Simulation summary

We ran WC on ordered Mg0.5Hg0.5Se0.5Te0.5 (No. 25) and found that its theoretical smallest direct gap is 0.280 eV.